Relaxed structures from a DFT study of these cases:
- an inhibitor layer of (dimethylamino)dimethyl(3,3,3-trifluoropropyl)silane (bound by SiMe2(C2H4CF3)(NMe2) → SiC6H13NF3* + CH3*) on bare W(110)
- a full inhibitor layer of (dimethylamino)dimethyl(3,3,3-trifluoropropyl)silane (bound by SiMe2(C2H4CF3)(NMe2) → SiC6H13NF3* + CH3*) on bare W(110)

They can include metastable forms and reference structures, such as a clean host or a free molecule. Learned potentials proposed many of the starting structures, and made any amorphous part.

A slab (C7F3H16NSiW84), relaxed in r2SCAN+rVV10 with the first 42 atoms held:
112
Lattice="12.9382 0 0 -5.9863 11.47 0 0 0 27.5" pbc="T T F"
W 3.862 0.273 6
W 11.586 0.819 6
W 6.373 1.365 6
W 1.159 1.912 6
W 8.883 2.458 6
W 3.669 3.004 6
W -1.545 3.55 6
W 6.179 4.096 6
W 0.965 4.643 6
W 8.69 5.189 6
W 3.476 5.735 6
W -1.738 6.281 6
W 5.986 6.827 6
W 0.772 7.374 6
W 8.497 7.92 6
W 3.283 8.466 6
W -1.931 9.012 6
W 5.793 9.558 6
W 0.579 10.104 6
W -4.635 10.651 6
W 3.09 11.197 6
W 0 0 8.235
W 7.724 0.546 8.235
W 2.51 1.092 8.235
W 10.235 1.639 8.235
W 5.021 2.185 8.235
W -0.193 2.731 8.235
W 7.531 3.277 8.235
W 2.317 3.823 8.235
W 10.042 4.37 8.235
W 4.828 4.916 8.235
W -0.386 5.462 8.235
W 7.338 6.008 8.235
W 2.124 6.554 8.235
W -3.09 7.101 8.235
W 4.635 7.647 8.235
W -0.579 8.193 8.235
W 7.145 8.739 8.235
W 1.931 9.285 8.235
W -3.283 9.832 8.235
W 4.441 10.378 8.235
W -0.772 10.924 8.235
W 3.866 0.273 10.465
W 11.591 0.825 10.48
W 6.373 1.37 10.467
W 1.157 1.91 10.477
W 8.884 2.455 10.477
W 3.668 3.002 10.47
W -1.55 3.553 10.463
W 6.179 4.1 10.478
W 0.963 4.65 10.478
W 8.689 5.184 10.47
W 3.477 5.741 10.475
W -1.726 6.295 10.478
W 5.989 6.825 10.472
W 0.78 7.383 10.487
W 8.5 7.916 10.469
W 3.286 8.459 10.468
W -1.932 9.014 10.472
W 5.797 9.561 10.465
W 0.565 10.097 10.473
W -4.629 10.657 10.482
W 3.088 11.195 10.465
W 7.714 0.546 12.624
W 10.223 1.63 12.631
W 5.009 2.192 12.626
W 7.532 3.283 12.646
W 2.345 3.853 12.6
W 10.043 4.352 12.627
W 4.845 4.925 12.643
W -0.386 5.434 12.607
W 7.342 6 12.64
W -3.102 7.09 12.606
W 4.652 7.659 12.616
W 7.156 8.747 12.631
W -3.289 9.822 12.624
W 4.444 10.383 12.627
W -0.787 10.932 12.609
W 2.501 1.113 12.674
W -0.169 2.732 12.674
W 2.137 6.551 12.721
W 1.933 9.296 12.653
W 6.941 11.451 12.664
W -0.59 8.19 12.797
C 0.763 1.249 14.374
H 2.276 5.738 14.746
H 1.815 1.286 14.769
H 0.302 2.196 14.767
H 0.272 0.432 14.946
Si 1.323 8.194 14.883
N -0.512 8.04 15.064
H -0.598 5.919 15.225
H -0.771 10.127 15.373
C 2.112 6.551 15.506
H -2.116 6.759 15.553
H 4.186 7.225 15.572
H -2.223 9.143 15.608
C -1.032 6.811 15.689
F 4.291 4.592 15.764
C -1.142 9.18 15.767
H 1.421 10.432 16.012
H 2.948 9.577 16.139
H 1.391 6.075 16.179
C 3.439 6.766 16.23
C 1.865 9.452 16.189
C 4.038 5.486 16.748
H -0.805 6.799 16.764
H -0.929 9.133 16.842
H 3.32 7.419 17.096
H 1.596 9.117 17.198
F 5.202 5.71 17.383
F 3.219 4.864 17.626
